DFT results

With HSE06, we obtain for Zn$_{\mathrm{In}}$ (site 6 of 6) in monoclinic In$_3$P$_2$Sb [Cm] (1 in every 18 substituted) (remark: doubtful) a substitution energy E$_{sub}$ of 0.4 eV.

Calculations on Sr5CaSn10 [Amm2] with r2SCAN yield a formation energy from the elements of -0.6 eV atom⁻¹.

Calculations on a (100)-oriented orthorhombic Co$_3$B surface [Pnma] (10.2-Å-thick slab) with r2SCAN+rVV10 yield an average DOS within approximately ±0.2 eV of the Fermi level of 0.761 states/eV per atom, a spin polarization near the Fermi level of -47.67 % and a largest on-site spin moment of 1.921 μB.

With PBEsol, we obtain for a slab model of the (010) surface of RhIrW (roughly 9 angstroms thick, using the ordered phase's crystallographic axes, outermost iridium atoms replaced by ruthenium) a mean nearest-neighbour (NN) spacing of 2.587 Å, a thickness d from the bottommost to the topmost atom of 6.443 Å and a first-neighbor distance from a substitutional site to the film's host atoms of 2.572 Å.

With r2SCAN, we obtain for O$_{\mathrm{i}}^{×}$ in monoclinic FeSnMgF$_6$ [C2] (27 atoms/cell) a calculated max. energy gap near E$_F$ of 1.152 eV and a calculated E$_{gap}$ (HOMO-LUMO) of 0.000 eV.

With HSE06, we obtain for V$_{\mathrm{Ga}}^{×}$ (site 1 of 3) in tetragonal Ga$_8$RhSc$_2$ [P4/mmm] (33 atoms/cell) an average DOS within approximately ±0.4 eV of the Fermi level of 0.262 states/eV per atom.

With LDA, we obtain for a slab model of the (111) surface of V (~8 Å thick, outermost V replaced by Ta) a work function of 3.7 eV.

Calculations on Sb$_{\mathrm{S}}$ in rhombohedral NaHS [R3m] (1 in every 12 substituted) with vdW-DF-C09 yield a calculated max. energy gap near E$_F$ of 1.983 eV and a calculated E$_{gap}$ (HOMO-LUMO) of 0.000 eV.

Calculations on B$_{\mathrm{i}}^{×}$ in monoclinic Pd$_4$Sr$_2$As$_3$ [C2] (36-atom simulation cell, with respect to the elemental phases) with SG4 (remark: doubtful: it includes the strain energy of another functional's geometry) yield a defect formation energy of 0.5 eV.

With PBEsol, we obtain for HfZr5Al2N2 [Amm2] a K$_0$ of 146 GPa.

Calculations on monoclinic VSrO$_3$ [P2$_1$/m] with HSE06 yield a net magnetic moment μ of 0.2 μB/atom.

With r2SCAN, we obtain for a slab model of the (100) surface of ScY$_4$Sb$_5$ (roughly 14 Å in thickness, a {310} face of the cubic parent, outermost yttrium substituted with lanthanum) an average DOS within approximately ±0.2 eV of the Fermi level of 0.119 states/eV per atom.

With SevenNet-0 (machine-learned potential), we obtain for Cu3Nb2O8 [P-1] (remark: not the ground state) a formation energy from the elements of -1.6 eV atom⁻¹.

Calculations on a neutral B interstitial in MgTi2Rh3 [P4/mmm] (24-atom cell) with HSE12s yield an average DOS within approximately ±0.4 eV of the Fermi level of 0.357 states/eV per atom.

Calculations on a (110)-oriented full-Heusler Fe$_2$MnGe surface (6.0-Å-thick slab) with PBEsol (remark: doubtful) yield a mean nearest-neighbour (NN) spacing of 2.390 Å, a film thickness (nucleus to nucleus) of 4.253 Å and a shortest nearest-neighbor distance of 2.343 Å.

Calculations on tetragonal In$_3$Mg$_5$Sr$_2$ [P$\bar{4}$m2] with r2SCAN yield a lattice constant a of 4.678 Å and a lattice parameter c of 13.12 Å.

Calculations on the (11-20) surface of KGdS2 [R-3m] (4.0 Å film) with PBEsol yield an electron affinity of 3.0 eV.

With r2SCAN, we obtain for hexagonal GaCoZr [P$\bar{6}$2m] an average DOS within approximately ±0.4 eV of the Fermi level of 0.674 states/eV per atom.

With r2SCAN, we obtain for rhombohedral Ag$_3$Mg$_4$ [R$\bar{3}$] (remark: doubtful) an average DOS within approximately ±0.4 eV of the Fermi level of 0.303 states/eV per atom.

Calculations on the (100) surface of Zn5S2SeTe2 [I-4m2] (8.1 Å film) with PBEsol yield a surface formation energy of 0.4 J/m2.

Calculations on Cr substituting for V in A15 V3Si [Pm-3n] (16.7% Cr) with r2SCAN yield an average DOS within approximately ±0.4 eV of the Fermi level of 1.053 states/eV per atom.

Calculations on Mn2AuS4 [Fd-3m] with HSE06 yield an average DOS within approximately ±0.4 eV of the Fermi level of 0.293 states/eV per atom, a spin polarization near the Fermi level of 96.90 % and a largest on-site spin moment of 3.679 μB.

Calculations on Sn substituting for In (site 3 of 3) in In3GaAs4 [P-4m2] (1 in 12) with HSE06 (remark: doubtful) yield a substitution energy E$_{sub}$ of 1.2 eV.

Calculations on ZrRuPdGa [I-4m2] with HSEsol yield an average DOS within approximately ±0.2 eV of the Fermi level of 0.230 states/eV per atom and a ⟨v$_F$⟩ of 7.994 10⁵ m/s.